compound & case & theory & remark & energy gained by moving H from an interstitial site 4.9 Å into 4H-SiC to the bound site, E$_{F}$ at the valence-band edge of 4H-SiC [eV] & binding energy (bound if positive) versus interstitial H at a depth of 4.9 Å in 4H-SiC, Fermi energy at mid-gap of 4H-SiC [eV] \\
\hline
N on C's site with added H near the interface of nitrided SiO2 on the polar faces of 4H-SiC & 1.4 Å into the 4H-SiC from interface 1, the Si face, (0001), of 4H-SiC against nitrided SiO2 & HSE06 & one site in one model; its depth differs with its charge; not checked against measurements & 1.55 & 1.55 \\